{"compound": "CaSnSe2Te", "system": "sheet", "method": "HSE06 hybrid DFT", "remark": "doubtful: this k-mesh is coarse for a metal", "electron work function [eV]": 5.51}
{"compound": "Ni5Si3", "space_group": "Cmmm", "method": "MACE-MPA-0 (machine-learned potential)", "wavenumber of the lowest-lying optical phonon at the Brillouin zone centre (negative if imaginary) [cm-1]": -35.93}
{"compound": "PdNi", "space_group": "P-6m2", "system": "(10-10) in-plane biaxial strain of +1.5%", "method": "AM05", "V/N [Å³ per atom]": 12.9}
{"compound": "Rb2HI", "space_group": "P4/mmm", "system": "at p = 1 GPa", "method": "PBE0@PBE", "calculated band gap E_g [eV]": 4.44}
{"compound": "ordered In0.5Ga0.5As", "space_group": "R-3m", "system": "(0001) in-plane biaxial strain of +1.6%", "method": "PET-OMat-S (machine-learned potential)", "total energy per atom referenced to zero strain [meV atom⁻¹]": 2.494, "avg. in-plane stress (+ = tension) [GPa]": 1.279}
{"compound": "WReTe4", "space_group": "P-6m2", "system": "at p = 4 GPa", "method": "r2SCAN+rVV10", "V/N [Å³ per atom]": 24.0}
{"compound": "ordered Mg0.25Zn0.75Se", "space_group": "Pmm2", "method": "DFT (PBE)", "hole effective mass m_h* harmonically averaged over directions [m0]": 0.283, "Voigt–Reuss–Hill shear modulus [GPa]": 23.58, "modulus of elasticity (Hill average) [GPa]": 61.71, "ν_VRH": 0.308, "longitudinal acoustic velocity (polycrystalline average) [km/s]": 4.322}
{"compound": "W3MnCo4P4", "space_group": "Pm", "system": "(010) in-plane biaxial strain of -0.8%", "method": "DFT (PBEsol)", "remark": "doubtful", "avg. in-plane stress (+ = tension) [GPa]": -2.448}
{"compound": "PbO", "system": "two-dimensional structure, uniaxial strain of -3% in the sheet plane, transverse to the shortest primitive vector", "method": "DFT (PBE)", "total energy per atom referenced to zero strain [meV atom⁻¹]": -0.056, "σ_2D (uniaxial, tensile positive) [N/m]": 0.001}
{"compound": "NbWCP", "space_group": "Pmma", "method": "r2SCAN meta-GGA", "V/N [Å³ per atom]": 13.2}
{"compound": "CdMg2ZnTe4", "space_group": "P-42m", "method": "r2SCAN meta-GGA", "calculated band gap E_g [eV]": 2.13}
{"compound": "CuIr", "space_group": "P-6m2", "method": "SCAN", "remark": "doubtful", "mean density of states in a window of roughly ±0.2 eV centred on E_F [states/eV per atom]": 1.090}